DFT (PBEsol) gives monoclinic VPd3Ni2SiGe2 [Pm, No. 6] ((001)-plane biaxial strain: +1.2%) a longest Pd–neighbour distance in the first coordination sphere of 3.149 Å and a strain perpendicular to the (001) plane of -1.840 %.
DFT (PBE) gives PdAg5Sn2 [Pmm2] (+2% biaxial strain in the (100) plane) a longest Pd–neighbour distance in the first coordination sphere of 3.094 Å and a strain perpendicular to the (100) plane of -1.738 %.
DFT (PBEsol) gives monoclinic Pd3Ni5 [Pm, No. 6] ((001)-plane biaxial strain: -2.4%) a longest Pd–neighbour distance in the first coordination sphere of 2.824 Å and a strain perpendicular to the (001) plane of 2.192 %.
DFT (PBEsol) gives monoclinic PtPdSe2S2 [P21/c, No. 14] ((001)-plane biaxial strain: +1.6%) a longest Pd–neighbour distance in the first coordination sphere of 2.423 Å and a strain perpendicular to the (001) plane of -0.401 %.